compound; system; method; remark; result
a-InGaZnO (In:Ga:Zn = 4:1:1); O atom (bonded to 2 In, 1 Ga and 1 Zn at 2.06 to 2.18 Å), defect-free, quenched sample 4; LAK on r2SCAN geometries; "such values missed their lab check; a learned potential made the glass"; ¹⁷O C_Q -0.93 MHz
a-InGaZnO4 (low density, 4.75 g/cc); O atom (bonded to 2 Ga and 1 Zn at 1.80 to 2.06 Å), defect-free, quenched sample 3; HSE06 on r2SCAN geometries; "such values missed their lab check; a learned potential made the glass; the sign means little, as η is near 1"; ¹⁷O C_Q -4.32 MHz
amorphous GaZnO_x (Ga/Zn = 2/1); "O atom (neighbours Ga at 1.85 Å (which has 4 O), Zn at 1.94 Å (4 O), Zn at 2.09 Å (4 O), Zn at 2.14 Å (2 O); 2.93 Å from the defect) at an O vacancy (charge 0; the missing O was bonded to 1 Ga and 2 Zn; nearest metals Zn at 1.3 Å, Ga at 1.8 Å, Zn at 2.8 Å, Ga at 3.0 Å and Zn at 3.1 Å)"; HSE06 on r2SCAN geometries; "such values missed their lab check; a learned potential made the glass; includes a lasting rearrangement of the glass"; "¹⁷O C_Q -4.93 MHz; EFG asymmetry parameter η 0.08"
Ga2O3 in the amorphous phase; "O atom (bonded to 4 Ga; 3.37 Å from the defect) at interstitial H (charge +1; as a hydroxyl; nearest metals Ga at 2.4 Å, Ga at 2.5 Å, Ga at 3.0 Å, Ga at 3.3 Å and Ga at 3.4 Å)"; DFT (r2SCAN); "such values missed their lab check; a learned potential made the glass"; "¹⁷O C_Q 2.49 MHz; EFG asymmetry parameter η 0.68"